* PdSn3P4 (Pmm2, #25): vdW-DF2 density of states N(E) averaged over approximately EF ± 0.4 eV 0.267 states/eV per atom
* TiSn3S7Te (P3m1, #156): HSE06 hybrid DFT density of states N(E) averaged over approximately EF ± 0.4 eV 0.169 states/eV per atom